First-principles data

According to r2SCAN meta-GGA, tetragonal AgHfNb (P4/nmm, No. 129) has a r2SCAN work of adhesion to Ru(0001) of 2.66 J/m^2, a specific interfacial energy in contact with ruthenium (0001) using the r2SCAN functional of 1.61 J/m^2 and a wetting ratio Wad/2γ with Ru(0001) (r²SCAN) of 0.472.

At the r2SCAN meta-GGA level, tetragonal Ho₅Ni₂Sb (I4/mcm, No. 140) (partner: Ru(0001), face: (1 1 0)) shows a r2SCAN work of adhesion to Ru(0001) of 3.19 J/m^2.

According to r2SCAN meta-GGA, CNb₂Sn MAX phase (P6₃/mmc, No. 194) has a r2SCAN work of adhesion to Ru(0001) of 4.98 J/m^2.